DFT results

Q: What does r2SCAN shifted to the HSE06 gap give for Na1 O8 Tl3 W2 (P-3m1, No. 164)?
A: The refractive index at long wavelengths is 2.03, the electronic permittivity is 4.13, the refractive index at 589 nm is 2.09, the birefringence at long wavelengths is 0.042, the birefringence at 589 nm is 0.045 and the Abbe number is 26.

Q: What does r2SCAN+U shifted to the HSE06 gap give for Ca1 Mo2 O8 Y1 (I-4, No. 82)?
A: The refractive index at long wavelengths is 2.22, the electronic permittivity is 4.93, the refractive index at 589 nm is 2.11, the birefringence at long wavelengths is 0.064, the birefringence at 589 nm is 0.199 and the onset of direct absorption at 1 per μm is 1.62 eV.